Simulation summary

Within r²SCAN, La2Y2Sc2O9 [P3m1] (on the lattice of La2Y2Lu2O9) is found to have a mean distance to the nearest neighbour of 2.257 Å and a mean distance from the Sc site to its 4 nearest neighbours of 2.149 Å.
Within PBE, Ag6AlSb [Pmm2] (+2% uniaxial strain along [010], other dimensions held) is found to have a mean distance to the nearest neighbour of 2.909 Å, a shortest distance from Al to its first shell of neighbours of 2.892 Å and a longest distance from Al to its first shell of neighbours of 3.080 Å.
GaAl$_2$P$_3$ [P3m1, trigonal] (lattice parameters set to GaAl$_2$As$_3$ values) was studied in PBEsol, where its mean distance to the nearest neighbour equals 2.455 Å and its mean distance from the P site to its 4 nearest neighbours equals 2.457 Å.
Within PBE, InGa$_3$Al$_2$N$_6$ [Cm, monoclinic] (+1.12% shear, axes [100] and [010]) is found to have a mean distance to the nearest neighbour of 1.940 Å, a shortest distance from N to its first shell of neighbours of 1.869 Å and a longest distance from N to its first shell of neighbours of 2.176 Å.
BaCaZr2O6 [Amm2] (on the lattice of BaSrZr2O6) was studied in LDA, where its mean distance to the nearest neighbour equals 2.139 Å and its mean distance from the Ca site to its 11 nearest neighbours equals 2.859 Å.
Within PBE, BaAl$_2$TiO$_6$ [P4/mmm, tetragonal] (lattice parameters set to BaAl$_2$HfO$_6$ values) is found to have a mean distance to the nearest neighbour of 2.012 Å and a mean distance from the Ti site to its 12 nearest neighbours of 2.532 Å.
Within PBEsol, Ga3N2As [P3m1] (on the lattice of Ga3N2P) is found to have a mean distance to the nearest neighbour of 2.003 Å and a mean distance from the As site to its 4 nearest neighbours of 2.315 Å.
Within PBE, stannite-type copper cadmium tin selenide (+3% biaxial (001) strain at constant perpendicular cell length) is found to have a mean distance to the nearest neighbour of 2.547 Å, a shortest distance from Cu to its first shell of neighbours of 2.495 Å and a longest distance from Cu to its first shell of neighbours of 2.495 Å.